At the HSE06 on r²SCAN geometries level, interstitial O at the perfect screw dislocation in GaAs (gallium arsenide) (space group F-43m) (Burgers vector 1/2⟨110⟩, line along ⟨110⟩, core structure: glide set, reconstructed with a double period, one defect per 16.0 Å of line) (remark: the same calculation in r2SCAN missed its lab check in Si) shows a defect–dislocation binding energy for q = 0, positive for attraction of 2.21 eV.

According to PBEsol ΔSCF on r²SCAN+rVV10 geometries, a C atom (in C8H21N2Si; bonded to 2 H, N and C; one of 4 alike) of reacted SiH2(NEt2)2 (split into C8H21N2Si (on O) and H (on Mo)) on Mo(110), with half a layer of O in threefold hollows (2×1) (coverage 0.55 per nm²) (remark: its lab check passed, but had no case like this; other products may be lower) has a C 1s binding energy (referenced to the Fermi level, calibrated to one measured line) of 285.56 eV.

At the r²SCAN ΔSCF on r²SCAN+rVV10 geometries level, a Si atom (in Cl5Si2; bonded to 2 Cl and Si, and to O of the surface) of the adsorbed product of the step O-H* + Si2Cl6 → O-Si(SiCl3)Cl2* + HCl (SiCl3 = trichlorosilyl) on AlN(10-10) with one OH adsorbed at each top-layer Al site and one H at each top-layer N site (coverage 1.08 per nm²) (remark: its lab check passed, but had no case like this; the surface is metastable, as it has a lower form; the product may have lower forms) shows a Si 2p3/2 core ionization energy (relative to the vacuum level of the surface with no adsorbate, calibrated using one experimental peak) of 107.44 eV.

According to HSE06, Au on Ga's site in zinc-blende GaP (space group F-43m) (charge +1, spin 3/2, about Td symmetry) (remark: the ground state is unsure) has a summed spin population Σρ(Au) of 0.50 electrons, a summed spin population Σρ(Ga) of 0.27 electrons and a summed spin population Σρ(P) of 2.23 electrons.

According to optB86b-vdW, monolayer boron phosphide on a polar monolayer of CuInP2Se6 (2×2 on 1×1 cells, the polar layer strained to fit, the polar layer's dipole away from boron phosphide, which lies on its side without the Cu) (remark: not checked against measurements; sensitive to the choice of valence shells) has an interlayer BE of 18.94 meV/Å² and a vertical distance between the nearest atomic planes of adjacent layers of 3.610 angstrom.

At the RPBE on r²SCAN geometries level, dissolved Ir in TiSi (space group Pnma) (rich limits set by the pure elements or spontaneous vacancies, ignoring other compounds) (remark: the same calculation in r2SCAN missed its lab check) shows a Ti-rich equilibrium activation enthalpy of diffusion via V_Ti, with its most stable site as the zero of energy of 8.16 eV and an equilibrium activation energy Q for diffusion via Ti vacancies in the Si-rich limit, measured from its lowest-energy site of 4.18 eV.

According to PBEsol, an interstitial Ge atom in monoclinic ZrO2 (in the lowest form on its migration path) (remark: a rival form or path lies close; not checked against measurements) has a defect relaxation volume for q = 0 of 15.0 Å3.

According to r²SCAN, interstitial H in amorphous Sn-Zn oxide (Sn:Zn = 2:1) (charge +1, as a hydroxyl whose O is bonded to Zn at 1.98 Å, Sn at 2.04 Å, Zn at 2.47 Å, with the next O 1.65 Å from H) (remark: a learned potential made the glass; this method's wavenumbers just missed their lab check) has a harmonic vibrational frequency of the O-H stretch of 3000 cm-1, an interatomic distance of the O–H bond of 1.001 angstrom and a Bader charge on H of 0.63 e.

According to r²SCAN+rVV10, Mo(CO)6-adsorbed hydroxylated m-HfO2 (001) surface, 7.6 bridging OH groups/nm² (coverage 0.95 per nm², intact) has an E_def,surf of 0.03 eV, an adsorbate deformation energy of 0.02 eV, an interaction energy of the deformed adsorbate and surface of -0.78 eV and an Ec^nl contribution to E_ads of -0.48 eV.

At the HSE06 on r²SCAN geometries level, an O atom (neighbours Ga at 1.93 Å (which has 3 O), In at 2.15 Å (6 O), In at 2.22 Å (5 O); 2.9 Å from the defect) at an O vacancy holding one H (charge 0; as H on metal; the missing O was bonded to 1 In, 2 Ga and 1 Zn; nearest metals Ga at 1.8 Å, In at 1.9 Å, Zn at 2.6 Å, Ga at 2.6 Å and In at 3.6 Å) in amorphous In-Ga-Zn oxide (In:Ga:Zn = 1:2:1) (remark: not checked against measurements; a learned potential made the glass; this form is never the stable one in HSE06) shows a ¹⁷O Fermi contact term of -58.4 MHz, a smallest-magnitude principal value of the ¹⁷O hyperfine tensor of -44.4 MHz, an oxygen-17 principal hyperfine parameter A of intermediate magnitude of -44.8 MHz and a largest-magnitude principal value of the ¹⁷O hyperfine tensor of -86.0 MHz.

According to HISS, a C dangling bond (backed by three Si, a C adatom over a second-layer C) with added F near the interface of nitrided SiO2 on the polar faces of 4H-SiC (0.4 Å into the amorphous SiO2 from interface 1, the Si face, (0001), of 4H-SiC against nitrided SiO2) (remark: one site in one model; a metastable level in HSE06; a lower structure may be missing; the same calculation in HSE06 missed its lab check) has a defect level (+2/+1) above EV of 4H-SiC of 1.38 eV.

At the optB88-vdW//rev-vdW-DF2 level, the reaction Ru(Me-amd)2(CO)2* + O* → Ru(Me-amd)2(CO)* + CO2* on Ru(10-15) precovered with 5.9 O per nm² (1.69 nm² cell, Me-amd: N,N'-dimethylacetamidinate) (remark: the same calculation in rev-vdW-DF2 missed its lab check on clean surfaces' barriers; the layer rearranges into a higher form than its reference, and a lower one may exist; the search may have missed a lower arrangement of the layer; the barrier may be too low, as DFT didn't follow the whole path; DFT didn't follow the whole path) shows an activation barrier from reactants adsorbed at infinite separation of 1.64 eV.

According to rev-vdW-DF2, a supported Zn_3 cluster on a single layer of MoS2 (unreacted with the surface) (remark: the same calculation in r2SCAN+rVV10 missed its lab check; the heaped form may be barely stable, or a saddle) has an energy of the non-flat (heaped or upright) geometry referenced to the flat-lying geometry of 0.33 eV.

According to PBEsol, the band of the symmetric C-H stretch of CH3 bonded to C (mixed with the antisymmetric C-H stretch of CH3 bonded to N; one mode per cell) at the reacting site before the step O-Hf(NEtMe)(OH)2* + H2O → O-Hf(OH)3* + HNEtMe (earlier: Hf(NEtMe)4 binds at O-H and loses NEtMe as HNEtMe, then H2O replaces the grafted group's NEtMe with OH, releasing HNEtMe (twice)) on α-cristobalite SiO2(101) with 4.9 single silanols per nm² (1.6 nm² cell) (remark: such values missed their lab check in r2SCAN+rVV10) has a harmonic normal-mode frequency of 2954 cm-1.

At the r²SCAN on r²SCAN+rVV10 geometries level, a C atom (in C6H17HfN2O; bonded to 3 H and N; C-N 1.45 Å) of the adsorbed product of the step O-Hf(NEtMe)3* + H2O → O-Hf(NEtMe)2(OH)* + HNEtMe (earlier: Hf(NEtMe)4 binds at O-H and loses NEtMe as HNEtMe) on amorphous InGaZnO4 surface with OH at an areal density of 6.9 nm⁻² (coverage 0.86 per nm²) (remark: one small patch, and a learned potential made the glass; the surface is metastable, as it has a lower form; the product may have lower forms) shows a ground-state QTAIM charge of C of 0.35 e, a QTAIM charge of C in the presence of the core hole, including the hole's charge of -0.76 e and a core-hole-induced increase in the adsorbate's Bader electron count (overestimates CT) of 0.16.

According to G0W0@ωB97X-D3(BJ)//ωB97X-D3(BJ), gaseous Zr(NMe2)3(SMe) (name: tris(dimethylamido)(methanethiolato)zirconium) (remark: not checked against measurements) has a binding energy of occupied level 1, counted from the highest, with levels of like energy grouped of 8.0 eV, a binding energy of occupied level 2, counted from the highest, with levels of like energy grouped of 8.2 eV, a binding energy of occupied level 3, counted from the highest, with levels of like energy grouped of 8.5 eV, a binding energy of occupied level 4, counted from the highest, with levels of like energy grouped of 8.7 eV, a binding energy of occupied level 5, counted from the highest, with levels of like energy grouped of 9.1 eV and a binding energy of occupied level 6, counted from the highest, with levels of like energy grouped of 10.9 eV.